At the hybrid DFT (HSE06) level, the (11-20) surface of YAgS2 (P3m1) (6.0 Å film) shows an electron affinity of 2.6 eV.

According to DFT (r2SCAN), a neutral Mg vacancy in MgRh2Si (P4/mmm) (32-atom cell, from the pure elements) has a formation energy of 2.0 eV.